Within r2SCAN, the Fe-In pair (Fe_i–In_Si) in Si (net spin 4 μB at charge +1 and 3 μB at charge 0) (remark: one charge would lose its carrier to a band; from an extrapolated curve; such barriers missed their lab check, and real ones can be far lower) is found to have a classical barrier for electron capture at charge state +1 (configuration-coordinate diagram) of 1.75 eV and a ΔE_b for h⁺ capture (Marcus), initial charge state 0 of 0.07 eV. Within HISS, substitutional N on an O site with added H near the amorphous Al2O3/amorphous In3GaZn2O8 interface (6.9 Å into the amorphous In3GaZn2O8 from interface 1) (remark: one site in one model; a metastable level in HSE06; includes a wider rearrangement of the stack; the same calculation in HSE06 missed its lab check) is found to have a (+4/+3) charge transition level above the VBM of amorphous In3GaZn2O8 of 2.03 eV. Within r2SCAN with semicore states, an O atom (bonded to 3 Ga at 1.86 to 1.90 Å) in a-Ga2O3 (defect-free, quenched sample 6) (remark: such values missed their lab check; a learned potential made the glass) is found to have a ¹⁷O quadrupolar coupling constant C_Q of 6.32 MHz. Within RPBE//rev-vdW-DF2, the reaction Ir(C2H4)2(acac)* → Ir(CH3C(O)CC(CH3)O)(C2H4)2* + H* on Ir(111) precovered with 2.5 acac per nm² (1.61 nm² cell, acac: acetylacetonate) (remark: the barrier may be far too high, as the path may not begin at the reactant's lowest pose; any barrier to entering the layer is left out) is found to have a saddle-point energy with respect to the gaseous reactant of 4.97 eV. Within r2SCAN, a Ga atom (bonded to 4 O; 3.60 Å from the defect) at an O vacancy holding one H (charge -1; as H on metal; the missing O was bonded to 1 In and 2 Ga; nearest metals Ga at 1.8 Å, In at 2.1 Å, Ga at 2.1 Å, Ga at 3.4 Å and Ga at 3.6 Å) in a-In-Ga-O (cation ratio In:Ga = 1:5) (remark: not checked against measurements; a learned potential made the glass; metals trap two of the electrons, and in HSE06 such forms are almost never as stable as charge +1; without the cell's charged background, about 0.2 eV higher per unit of positive charge; with the core hole its sign may differ) is found to have an initial-state gallium 1s core-electron binding energy minus its mean value in the film without defects of -0.27 eV and an initial-state Ga 1s core-level shift (CLS) from the same atom's binding energy in the pristine structure of -0.05 eV. The reaction H2(g) + CH3* → H* + CH4(g) (exchange with a surface group; the molecule's H atom bonds to the surface group's C atom, and the rest of the molecule stays on the surface) at a surface In atom on otherwise clean InP(110) surface (a neighbouring P bears H, 1.47 nm² cell) was studied in transition-state theory on r2SCAN+rVV10 (remark: not checked against measurements), where its log10 of the rate in s⁻¹ per unoccupied site for gas-phase reactant at 1 Torr crossing the barrier at 400 °C equals -5.1, its log10 of the rate in s⁻¹ per unoccupied site for gas-phase reactant at 1 Torr crossing the barrier at 550 °C equals -3.6 and its log10 of the rate in s⁻¹ per unoccupied site for gas-phase reactant at 1 Torr crossing the barrier at 700 °C equals -2.5. Within PBEsol, Ti2AlC (P63/mmc) (MAX-phase structure, in tension along [0001], other stresses relaxed) is found to have a true stress at 1% elongation of 2.57 GPa, a true stress at 2.5% elongation of 6.25 GPa, a true stress at 5% elongation of 11.7 GPa, a true stress at 7.5% elongation of 16.2 GPa, a true stress at 10% elongation of 19.6 GPa and a true stress at 12.5% elongation of 22.3 GPa. Within r2SCAN with semicore states, an In atom (bonded to 6 O at 2.06 to 2.32 Å) in amorphous In-Ga-Zn oxide (In:Ga:Zn = 3:1:1) (defect-free, quenched sample 6) (remark: such values missed their lab check, which had only other elements; a learned potential made the glass) is found to have a ¹¹⁵In NMR quadrupolar coupling parameter C_Q of -323 MHz. An O atom (bonded to 1 In, 1 Ga and 1 Zn; 3.94 Å from the defect) at an O vacancy holding one H (charge -1; as H on metal; the missing O was bonded to 3 In; nearest metals In at 1.9 Å, In at 2.0 Å, In at 2.4 Å, In at 3.0 Å and Ga at 3.5 Å) in a-In–Ga–Zn–O with cation ratio In:Ga:Zn = 3:2:1 was studied in HSE06 on r2SCAN geometries (remark: such values missed their lab check; a learned potential made the glass; metals trap two of the electrons, and in HSE06 such forms are almost never as stable as charge +1), where its ¹⁷O quadrupolar coupling constant C_Q equals 4.84 MHz. Within RPBE//rev-vdW-DF2, O2_ads → 2 O_ads on Rh(211) (preadsorbed Cp, 1.7 nm⁻²) (1.78 nm² cell) (remark: not checked against measurements; it may split as it lands; the search may have missed a lower arrangement of the layer) is found to have a ΔE_r (each adsorbed species calculated separately) of -2.39 eV. atomic P on the Si-terminated PtSi(011) surface (axes b < a < c, 1.3 P atoms/nm², most stable site) was studied in r2SCAN+rVV10 on rescaled rev-vdW-DF2 geometries (remark: the same calculation in rev-vdW-DF2 missed its lab check on pure metals), where its adsorption energy for PH3(g) + * → P* + 3/2 H2(g) (negative if exothermic) equals -0.27 eV. A Ta interstitial (Ta_i) in 2H-MoTe2 was studied in r2SCAN+rVV10 with HSE06 band edges (remark: a lower state may be missing; not converged with the cell's size; such peaks were too low in GaN), where its PL band maximum ħω_max for radiative capture of a CBM electron in charge state +1 equals 0.69 eV. Cd on Ga's site next to interstitial Li in wurtzite GaN (P63mc) (charge +1, spin 1/2, about Cs symmetry, nucleus: Ga with 4 N at 1.94 to 1.95 Å, 1.95 Å from the atom with the most spin) was studied in HSE06 (remark: the isotropic part lacks core polarization), where its A_iso(⁶⁹Ga) equals -83.2 MHz and its axial hyperfine coupling constant b of ⁶⁹Ga (with A∥ = a + 2b) equals 1.67 MHz. The reaction Et* → CH2=CH2* + H* (ligand's decomposition on a metal; following C2H6 → Et* + H) on bare Al(111) (1.10 nm² cell) was studied in transition-state theory on RPBE//r2SCAN+rVV10, where its lg(k/s⁻¹) at 100 °C equals -5.6, its lg(k/s⁻¹) at 200 °C equals -1.6, its lg(k/s⁻¹) at 300 °C equals 1.0 and its lg(k/s⁻¹) at 400 °C equals 2.8. Within optB88-vdW//rev-vdW-DF2, the SiH2I2* → SiH2I* + I* step on Si-terminated Mo3Si(110) at a N(CH3)2 precoverage of 3.7 nm⁻² (1.35 nm² cell) (remark: the same calculation in rev-vdW-DF2 missed its lab check on clean surfaces' barriers; the layer rearranges into a higher form than its reference, and a lower one may exist; the search may have missed a lower arrangement of the layer; any barrier to entering the layer is left out) is found to have a saddle-point energy with respect to the gaseous reactant of -1.17 eV. AlN (F-43m) (in tension along [100], other stresses relaxed) was studied in r2SCAN, where its length of the most stretched Al–N bond at 12.5% tensile strain equals 1.934 Å, its length of the most stretched Al–N bond at 15% tensile strain equals 1.947 Å, its length of the most stretched Al–N bond at 17.5% tensile strain equals 1.961 Å and its length of the most stretched Al–N bond at 20% tensile strain equals 1.976 Å. Within RPBE ΔSCF on r2SCAN+rVV10 geometries, a surface Ta atom (bonded to 5 N, and to F of the adsorbate; 0.7 Å below the adsorbate-free surface's top heavy atom) beside intact adsorbed CHF3 on clean, distorted cubic TaN(100) surface (coverage 0.65 per nm²) (remark: its lab check passed, but had no case like this; the thin slab distorts; the surface is metastable, as it has a lower form; the slab is probably too thin, so it may be 0.4 eV off; its calibration, in a metal, may not carry over) is found to have a BE(Ta 4f7/2) relative to the Fermi edge with single-line experimental calibration of 23.79 eV. Within a mean-field microkinetic model on optB88-vdW//rev-vdW-DF2 (worse than guessing on published processes), the Ru(DMPD)2/NH3 thermal ALD process for Ru on Ru(10-11) (doses: 10 Pa for 2 s then 100 Pa for 10 s, with 5 s purges, dmpd: 2,4-dimethylpentadienyl) (remark: this model missed its lab check; the model has no sink for the precursor's carbon, so any that stays limits growth) is found to have a low-temperature edge of the ALD window for temperatures scanned from 50 to 400 °C of 375 °C. Within PBE0-D3(BJ)/SMD//B3LYP-D4, the aqueous reaction NH2OH + SiH(OH)2(GeH3) → SiH(OH)2(ONH2) + GeH4 (undissociated molecules at 1 mol/L in pure water, no explicit solvent) (remark: checked against only a few measurements) is found to have a Gibbs free energy of reaction at 25 °C of -82.7 kJ mol⁻¹. The reaction Si-O + HBr → Si-Br + H-O of one molecule with one Si-O bond in SiOₓ glass (x = 1.75, simulated as Si40O70) (at one 1.62 Å bond picked as typical, with the attacked Si bonded to 4 O, and the leaving O to 2 Si at an angle of 127° to the bond) was studied in transition-state theory on r2SCAN+rVV10 (remark: not checked against measurements; the glass is a bond-switching model; rough, as the saddle's unstable mode wasn't resolved; the attacked bond doesn't fully break; no tunnelling or back reaction), where its decadic logarithm of the kinetic prefactor in s⁻¹ with the zero-point vibrational term at 900 °C equals 11.4. Ge-doped AlAs (F-43m, 6.25% of As sites substituted, 1.4×10²¹ cm⁻³) (periodic array of neutral dopants, at the undoped r2SCAN lattice, no spin-orbit coupling) was studied in LAK on r2SCAN geometries (remark: not checked against measurements), where its Fermi level position below the VBM in a rigid-band model of the undoped host with the same number of holes equals 0.231 eV and its rigid-band density of states at the Fermi level of the undoped host at the same hole concentration equals 8.9e+21 per eV per cm³. The reaction Si(OiPr)* + iPrOH(g) → Si(OiPr)2* + H* (on O) at a top Si atom (originally bonded to 4 O) on amorphous SiO2 with a free OH coverage of 1.4 per nm² (1.45 nm² cell) was studied in HSE06-D3(BJ)//r2SCAN+rVV10 (remark: not checked against measurements; a state may be metastable; another Si also takes a fifth neighbour, which the equation doesn't show; one patch of a glass that a learned potential made; the site is in a strained three-membered ring; the surface is metastable, as it has a lower form), where its energy change on ligand uptake equals -0.86 eV. Within DD-RSH-CAM, a W interstitial (W_i) in ordered Mg0.5Zn0.5Se (P-4m2) (an ordered alloy) (remark: a lower state may be missing; a charge may not be stable; a further charge may be stable; this method missed its lab check) is found to have a minimum stable charge q_min of -1 e. An O atom (of a hydroxyl; neighbours Ga at 1.98 Å (which has 5 O), In at 2.16 Å (6 O), In at 2.51 Å (7 O); H at 1.002 Å; 1.0 Å from the defect) at interstitial H (charge +1; as a hydroxyl; nearest metals Ga at 2.3 Å, Ga at 2.4 Å, In at 2.5 Å, Ga at 3.0 Å and In at 3.0 Å) in a-In-Ga-O (cation ratio In:Ga = 1:2) was studied in r2SCAN with half a core hole (remark: such values missed their lab check; a learned potential made the glass), where its change in oxygen K-edge X-ray absorption onset energy from that of the same atom without the defect equals 1.74 eV and its shift in the center of gravity of the O K-edge absorption relative to the same atom without the defect equals 1.42 eV. the gas-phase oxygen transfer Ru(CH2CHCHCH2)(CO)2 + N2O → RuO(CH2CHCHCH2)(CO)2 + N2 was studied in r2SCAN-D4//ωB97X-D3(BJ) (remark: the same calculation in ωB97M-V missed its lab check on activation energies; a far lower saddle may exist), where its enthalpic barrier at 298 K from infinitely separated reactants along the singlet reaction path equals 97.4 kJ mol⁻¹. Within PW6B95-D3(BJ)//ωB97X-D3(BJ), the reactant-side complex in the gas-phase protolytic ligand exchange HfF4 + CH3CH(CH3)OH → Hf(CH3CH(CH3)O)F3 + HF (singlet) (remark: not checked against measurements) is found to have a ΔH(298 K) relative to separated reactants of -92.5 kJ mol⁻¹. Within PBEsol ΔSCF on r2SCAN+rVV10 geometries, an O atom (bonded to H and C, and to La of the surface; donating an H bond to O) of intact adsorbed acetylacetone (enol) on pristine (0001) facet of hexagonal-phase La2O3 (coverage 0.83 per nm²) (remark: not checked against measurements; at best metastable, as a reacted form is lower; a little less sure, as it converged slowly) is found to have an O 1s binding energy shift referenced to the O bonded to H and C in gas-phase Hacac of -1.99 eV. Within rev-vdW-DF2//r2SCAN+rVV10, the reaction O-H* + O-Ti(OMe)3* → (O)2Ti(OMe)2* + MeOH (later ligand exchange; following O-H* + Ti(OMe)4 → O-Ti(OMe)3* + MeOH; the grafted Ti is bonded to one O and one OH of the surface) on anatase TiO2(001) surface hydroxylated with 4.7 singly coordinated (terminal) OH per nm² (1.28 nm² cell) (remark: not checked against measurements; may be largely strain) is found to have a ΔE_r to the adsorbed product state, prior to desorption of 0.66 eV. Within PBEsol on HSE06 geometries, the N-Ge pair (N_O–Ge_Y) in C-type Y2O3 (charge +3, spin 1/2, on the Y site with 6 O at a mean 2.28 Å, about C1 symmetry, nucleus: O with 1 Ge at 1.93 Å and 3 Y at 2.35 to 2.40 Å, 2.93 Å from the atom with the most spin) is found to have an isotropic part of the ¹⁷O hyperfine tensor of -3.97 MHz, a ¹⁷O dipolar hyperfine coupling T (A∥ = a_iso + 2T) of -2.82 MHz, an electric quadrupole interaction constant eQV_zz/h of O-17 of -4.47 MHz and a spin-up minus spin-down electron count in the atom's Voronoi cell of 0.017 electrons. Within PBEsol with a finer k-mesh on r2SCAN+rVV10 geometries, the W/o-Hf0.5Zr0.5O2/W stack in short circuit ((001)-oriented Pca2_1 film, (110)-oriented metal) (8 cation planes thick, ordered alloy, bcc W strained to fit the film, abrupt single-domain model, polarization counted from cubic fluorite, with 1 O added for each outermost cation at its top interface, at the bottom electrode) (remark: the same calculation in r2SCAN+rVV10 missed its lab check; includes any change in the interface's bonding) is found to have an electron barrier with polarization pointing away from the electrode minus that with it pointing toward the electrode of -0.50 eV. The substitutional Al-Cl pair (both on Mo sites) in Mo (Im-3m) (108-site supercell) was studied in PBEsol on rescaled r2SCAN geometries (remark: not checked against measurements; may not be converged with the k-mesh; only an order of magnitude, with no vibrational entropy), where its log10 of the equilibrium association constant K = [XY]/([X][Y]) in dilute solution at 100 °C (pair and free-solute concentrations per host atom) equals 1.1 and its log10 of the equilibrium association constant K = [XY]/([X][Y]) in dilute solution at 400 °C (pair and free-solute concentrations per host atom) equals 0.9. Within r2SCAN with semicore states, an In atom (bonded to 5 O at 2.08 to 2.36 Å) in a-In–Ga–Zn–O with cation ratio In:Ga:Zn = 1:3:6 (defect-free, quenched sample 6) (remark: such values missed their lab check, which had only other elements; a learned potential made the glass) is found to have a ¹¹⁵In NMR quadrupolar coupling parameter C_Q of 297 MHz.